{"compound": "Mg2Ni2Ga3Al", "space_group": "No. 8", "method": "r²SCAN", "net spin moment [Bohr magnetons per atom]": 0.00}
{"compound": "ScIrAl5", "space_group": "No. 123", "method": "r²SCAN", "net spin moment [Bohr magnetons per atom]": 0.00}
{"compound": "CsPbBi", "space_group": "Imm2", "method": "r2SCAN+rVV10", "net spin moment [Bohr magnetons per atom]": 0.00}
{"compound": "Li2CrP2", "space_group": "No. 194", "method": "r²SCAN", "net spin moment [Bohr magnetons per atom]": 0.00}